formula; space group; system; functional; remark; result
orthorhombic TlIn₃PAs₃; Amm2; -; PBE; -; formation energy -0.14 eV/atom
hexagonal ordered Sr₀.₅Ca₀.₅Mg₂; P6₃mc; -; PBEsol; -; density of states within about 0.4 eV of the Fermi level 0.749 states/eV per atom
trigonal WMoSSe₃; P3m1; (0001) biaxial strain, ε = +2%; CHGNet 0.3.0+D3(BJ) (machine-learned potential); -; "energy relative to the unstrained cell 10.30 meV/atom; mean in-plane stress, positive in tension 4.244 GPa"
orthorhombic Hf₃Nb₅N₈; Fmm2; (001) biaxial strain, ε = +3%; MACE-MPA-0 (machine-learned potential); -; "energy relative to the unstrained cell 34.56 meV/atom; mean in-plane stress, positive in tension 15.88 GPa"
orthorhombic MnFe₂; Fmmm; (001) biaxial strain, ε = -4.5%; PBEsol; -; theoretical band gap 0.00 eV
orthorhombic CePtSi₂; Cmcm; (100) biaxial strain, ε = +1%; PBE; -; net magnetic moment 0.11 μB/atom
rhombohedral ordered GaTe₀.₅S₀.₅; R-3m; -; r²SCAN; -; "density of states within about 0.2 eV of the Fermi level 0.426 states/eV per atom; mean Fermi velocity 8.502 10⁵ m/s"
HfZrNb2Si4; Pmmm; -; PBEsol; -; longest distance from Si to its first shell of neighbours 3.044 Å
Rb4YCoO5; Cmcm; -; PBE+U; -; "lattice constant a 11.27 Å; lattice constant b 7.090 Å; lattice constant c 11.19 Å"
orthorhombic K₃SbS₄; Cmc2₁; -; PBE; -; hole mass (harmonic mean over directions) 1.625 m_e
tetragonal ZnV₂O₄; I4₁/amd; -; PBEsol; -; formation energy -2.13 eV/atom
orthorhombic ordered W₀.₇₅Mo₀.₂₅C; Amm2; uniaxially strained by +1.5% along [100]; MACE-MPA-0 (machine-learned potential); -; volume 10.3 Å³/atom
tetragonal Ca₃Sn₂Te₇; I4/mmm; pressure: 2 GPa; r²SCAN; -; density of states within about 0.4 eV of the Fermi level 0.398 states/eV per atom
cubic MnCoNiGe; F-43m; -; PBEsol; -; "density of states within about 0.2 eV of the Fermi level 0.951 states/eV per atom; mean Fermi velocity 2.875 10⁵ m/s; spin polarisation near the Fermi level -44.17 %; largest spin moment on one atom 3.089 μB"
trigonal PtMoS₄; P-3m1; -; rev-vdW-DF2; doubtful; density of states within about 0.2 eV of the Fermi level 0.195 states/eV per atom
monoclinic ordered Hf₀.₈Ti₀.₂O₂; C2/m; -; MACE-MPA-0 (machine-learned potential); -; lowest optical phonon at the zone centre (negative if imaginary) -145.7 cm⁻¹